Computed values

hexagonal ThIrP (P-6m2), wavelength: 633, thickness: 10 | PBEsol, for the best-conducting or the mean polarisation (remark: above a zero of ε1 at 0.64 eV that is too damped to count) | energy of the lowest-lying plasmon mode for the most conducting or the mean polarization 15.43 eV
tetragonal SrMgHg2 (P4/mmm) | r2SCAN, for the best-conducting or the mean polarisation | energy of the lowest-lying plasmon mode for the most conducting or the mean polarization 7.30 eV
Bi3SI3 (P21/m) | HSE06 hybrid DFT | computed Eg (direct) 1.45 eV
rhombohedral CaMgZr2N4 (R3m) | DD-r2SCANH with spin-orbit coupling | computed band gap 1.88 eV
rhombohedral CsAgF6 (R-3m) | r2SCAN+rVV10 | formation energy -1.56 eV atom⁻¹
hexagonal CaPd2Zn3 (P6/mmm) | GGA-PBEsol | smallest principal value of the phonon-limited resistivity tensor at 300 K 6.20 uOhm cm | electrical resistivity anisotropy ratio (max/min) 2.24 | ρph(77 K) from Ziman's resistivity formula 1.79 uOhm cm | temperature coefficient of resistivity (TCR) due to electron-phonon scattering at 300 K 0.35 % per K | Drude relaxation time at 300 K 13.5 fs | plasma frequency (PBEsol) 6.07 eV
trigonal Li2PdF6 (P-31m) | r2SCAN+rVV10 | calculated density 4.32 g/cm^3 | formation energy ΔEcp relative to the most competing phases 14 meV atom⁻¹ | atomization energy per atom 3.75 eV atom⁻¹; vs observed: Li2PdF6 (Na2SnF6 type, P42/mnm): density = 4 g/cm³ (pycnometry)
tetragonal Hg5SbTe4 (I-4m2) | r2SCAN+rVV10 | calculated density 7.90 g/cm^3 | formation energy ΔEcp relative to the most competing phases 57 meV atom⁻¹ | atomization energy per atom 1.70 eV atom⁻¹ | density of states at the Fermi energy 0.22 per eV per atom
orthorhombic Ra2SbTe2F3 (Aem2) | r2SCAN+rVV10 | calculated density 6.48 g/cm^3 | formation energy ΔEcp relative to the most competing phases 26 meV atom⁻¹ | atomization energy per atom 4.28 eV atom⁻¹
tetragonal ThCoSi (I4_1md), wavelength: 633, thickness: 10 | GGA-PBEsol | minimum plasma energy over polarizations 1.52 eV | intermediate principal plasma energy normalized to the largest 1 | R at 633 nm 58 % | Q_LSP (−ε′/ε″) at 633 nm 0.17 | L* value 78 | a* value 2
orthorhombic KCaIBr2 (Cmcm) | r2SCAN+rVV10 | calculated density 3.57 g/cm^3 | formation energy ΔEcp relative to the most competing phases 19 meV atom⁻¹ | atomization energy per atom 3.56 eV atom⁻¹
CsBH4 (P4/nmm) | r2SCAN+rVV10 | magnetic moment 0.00 Bohr magnetons per atom
rhombohedral ZrI2 (R3m) | r2SCAN+rVV10 | hole DOS mass 2.761 m₀ | energy separation between the highest and second-highest valence bands at the VBM k-point 3.00 eV | contrast between electron and hole directions 12.3 | average effective mass of the heavier carrier 0.62 m₀
orthorhombic Cs3AuGe4 (Pmmn) | r2SCAN meta-GGA | formation energy -0.34 eV atom⁻¹
Na3LiBe2F8 (C2/c) | GGA-PBEsol | low-frequency dielectric constant 9.2
Hg2Cd (I4/mmm), (110) surface | r2SCAN meta-GGA | work function 4.00 eV